First-principles data

CaMgAgGa in F4̄3m
functional: PBEsol
bulk modulus: 52 GPa